First-principles data

With r2SCAN+U, we obtain for FrCuMnF$_{6}$ in No. 2 a ΔH$_{f}$ of -2.59 eV per atom.

Calculations on the point defect $\mathrm{Nb_{i}}$ in Wadsley–Roth Nb$_{9}$O$_{21}$(PO$_{4}$) in No. 82 (in the growth that favours it most) with r2SCAN with HSE06 band edges (remark: further charges may be stable; By its imaginary polar vibration the perfect crystal would distort at 0 K, and these numbers are for the undistorted form) yield a formation energy (E$_{F}$ = E$_{g}$/2) of -5.29 eV.

Calculations on Mg2RhPt9 in P4/mmm with r2SCAN + spin-orbit coupling yield an orbital moment per Rh atom (M ∥ c) of 0.005 Bohr magnetons and an orbital moment per Rh atom (M ∥ a) of 0.039 Bohr magnetons.

Calculations on the 193Ir nuclear gamma resonance (NGR) spectrum of TiIrZn$_{2}$ in No. 11 with DFT (r2SCAN) yield a QS(Ir) of -1.56 mm/s, an electric field gradient (EFG) V$_{zz}$ at iridium nuclei of -10.0 ×10²¹ V/m² and an EFG asymmetry parameter η at the Ir site of 0.24.

With r2SCAN + spin-orbit coupling, we obtain for conduction-band electrons in BiInS$_{2}$ in No. 166 (remark: The undoped crystal's own electrons and holes change the coefficient by 10 μV/K or more up to 10²¹ per cm³ at 300 K, up to 10²¹ at 600 K and up to 10²¹ at 900 K, and the second set's often at heavier doping and lower temperature too. Those values hang on the overlap, and on giving electrons and holes the same relaxation time. r2SCAN can close a real gap. HSE06 gives these bands no gap) a thermoelectric power at 300 K and a carrier density of 1e+18 cm⁻³ of -1 μV K⁻¹ and a thermoelectric power at 300 K and a carrier density of 1e+19 cm⁻³ of -1 μV K⁻¹.

Calculations on Ca$_{4}$IrSb in No. 15 with DFT (r2SCAN) yield a Sb NQCC (absolute value) of 118 MHz and a position of the highest-frequency peak in the antimony NQR spectrum of 35.4 MHz.

Calculations on Ba$_{6}$Au$_{2}$HI$_{3}$ in No. 12 with r2SCAN+rVV10 yield an electric field gradient (EFG) V$_{zz}$ at gold nuclei of -2.62 ×10²¹ V/m², an EFG asymmetry parameter η at the Au site of 0.15, an Au NQCC (absolute value) of 34.7 MHz and a position of the highest-frequency peak in the gold NQR spectrum of 17.4 MHz.

With r2SCAN + spin-orbit coupling, we obtain for CaCoBN in No. 129 a magnetic anisotropy constant K of 0.80 MJ/m³ and a MCA energy of 0.24 meV per magnetic atom.

Calculations on the point defect $\mathrm{Nb_{Hf}}$ in pyrochlore lanthanum hafnate in No. 227 with r2SCAN with HSE06 band edges yield a (−2/−3) thermodynamic transition level above the valence band edge of 5.01 eV and a (−2/−3) thermodynamic transition level below the conduction band edge of 0.97 eV.

With DFT (r2SCAN), we obtain for HfZr$_{2}$Ni$_{2}$AuZn$_{3}$ in No. 38 an electric field gradient (EFG) V$_{zz}$ at hafnium nuclei of 8.49 ×10²¹ V/m², an EFG asymmetry parameter η at the Hf site of 0.05, a Hf NQCC (absolute value) of 692 MHz and a position of the highest-frequency peak in the hafnium NQR spectrum of 148 MHz.

With r2SCAN+rVV10 shifted to the HSE06 gap, we obtain for C$_{18}$H$_{8}$S$_{6}$ in No. 14 a maximum theoretical PV efficiency for a 0.5-micrometer-thick absorber (direct absorption only) of 14.4 %.

Calculations on Ga$_{2}$Cr$_{4}$O$_{9}$ in No. 165 with DFT (r2SCAN) yield a Néel temperature T$_{N}$ of 104 K, a mean-field estimate of the ordering temperature of 252 K and a T$_{CW}$ of -169 K.

Calculations on the InGaP$_{2}$ (001)–GdSi$_{2}$ interface with r2SCAN with HSE06 band edges (remark: this method failed its lab check; 4f levels left out) yield an E$_{c}$ − E$_{F}$ at the interface of 0.78 eV.

Calculations on SrAu$_{2}$Sn$_{2}$ in No. 139 with DFT (r2SCAN) yield an electric field gradient (EFG) V$_{zz}$ at gold nuclei of -5.99 ×10²¹ V/m² and an EFG asymmetry parameter η at the Au site of 0.00.

With DFT (r2SCAN), we obtain for Ti$_{3}$InN in No. 221 a lowest bulk plasmon energy of 15.57 eV.

With r2SCAN shifted to the HSE06 gap, we obtain for Ag$_{3}$OF$_{2}$ in No. 12 a direct absorption coefficient at 589 nm of 42 per μm.

Calculations on Pd4Ag3Au2 in C2/m with DFT (r2SCAN) yield an electric field gradient (EFG) V$_{zz}$ at gold nuclei of -3.46 ×10²¹ V/m², an EFG asymmetry parameter η at the Au site of 0.46, an Au NQCC (absolute value) of 45.8 MHz and a position of the highest-frequency peak in the gold NQR spectrum of 23.7 MHz.

With DFT (r2SCAN), we obtain for NbCo$_{2}$Rh in No. 123 a T$_{Curie}$ of 337 K.

With r2SCAN + spin-orbit coupling, we obtain for NbMoMn$_{4}$ in No. 216 a Mn orbital magnetic moment (spin quantization axis along b) of 0.008 Bohr magnetons and an orbital moment per Mn atom (M ∥ c) of 0.005 Bohr magnetons.

With DFT (r2SCAN), we obtain for the 197Au nuclear gamma resonance (NGR) spectrum of Sr$_{2}$AuGe in No. 123 a QS(Au) of 0.11 mm/s, an electric field gradient (EFG) V$_{zz}$ at gold nuclei of 1.02 ×10²¹ V/m² and an EFG asymmetry parameter η at the Au site of 0.00.

With r2SCAN+rVV10, we obtain for Ba$_{6}$PtP$_{2}$ in No. 12 a density of states at the Fermi energy of 0.31 per eV per atom and an unenhanced Sommerfeld coefficient γ of 6.48 mJ/(mol K²).

Calculations on CuBe$_{2}$GaSe$_{4}$ in No. 121 with GW (G0W0@r2SCAN) yield a calculated band-gap energy of 3.09 eV.

Calculations on C4H7NO4 in P21 with r2SCAN+rVV10 yield a single-axis rms displacement u$_{rms}$ (C, 298 K) of 0.122 angstrom, a single-axis rms displacement u$_{rms}$ (H, 298 K) of 0.182 angstrom, a single-axis rms displacement u$_{rms}$ (O, 298 K) of 0.159 angstrom and a single-axis rms displacement u$_{rms}$ (N, 298 K) of 0.122 angstrom.

Calculations on Sr$_{3}$PtSn$_{3}$ in No. 12 with DFT (r2SCAN) yield an electric field gradient (EFG) V$_{zz}$ at platinum nuclei of 15.9 ×10²¹ V/m² and an EFG asymmetry parameter η at the Pt site of 0.18.

Calculations on Ni3Pt in I4/mmm with r2SCAN + spin-orbit coupling yield a magnetic anisotropy constant K of 3.92 MJ/m³, a MCA energy of 0.39 meV per magnetic atom, an anisotropy field B$_{a}$ of 14 T, a κ (magnetic hardness) of 3.22 and a theoretical maximum energy product of 95 kJ/m³.

With DFT (r2SCAN), we obtain for Mg$_{2}$PtGa$_{2}$ in No. 12 an electric field gradient (EFG) V$_{zz}$ at platinum nuclei of -11.1 ×10²¹ V/m² and an EFG asymmetry parameter η at the Pt site of 0.69.

With r2SCAN with HSE06 band edges, we obtain for Ga vacancy in GaAl2P3 in Cc (in the growth that favours it most) (remark: further charges may be stable) an energy of formation for net charge +3 with the electron chemical potential at the VBM of 1.53 eV, an energy of formation for net charge +2 with the electron chemical potential at the VBM of 2.11 eV and an energy of formation for net charge +1 with the electron chemical potential at the VBM of 2.62 eV.

Calculations on La2Ni4IrSn3 in P-4m2 with DFT (r2SCAN) yield an Ir NQCC (absolute value) of 57.3 MHz and a position of the highest-frequency peak in the iridium NQR spectrum of 28.7 MHz.

With DFT (r2SCAN), we obtain for Ti$_{2}$CoAl in No. 139 a density of states at the Fermi level of 0.64 per eV per atom.

Calculations on Zr4FeCo3 in I4/mmm with r2SCAN + spin-orbit coupling yield an orbital moment per Zr atom (M ∥ c) of -0.014 Bohr magnetons, an orbital moment per Zr atom (M ∥ a) of -0.015 Bohr magnetons and an orbital moment per Fe atom (M ∥ a) of 0.025 Bohr magnetons.

Calculations on the point defect $\mathrm{F_{O}}$ in tetragonal lanthanum oxyfluoride (in the growth that favours it most) with r2SCAN with HSE06 band edges (remark: further charges may be stable) yield an energy of formation for net charge +1 with the electron chemical potential at the VBM of -4.68 eV.

Calculations on TmTi2Ga4 in I4/mmm with DFT (r2SCAN) yield an antiferromagnetic ordering temperature in the absence of 4f moments of 110 K.